DFT results

- cubic ordered Ga0.75Al0.25P (P-43m, no. 215), Ce_Al defect, chemically ordered alloy: r2SCAN Bader charge on Ce for defect charge state q = +1 1.69 e, Bader charge on Ce for defect charge state q = 0 1.65 e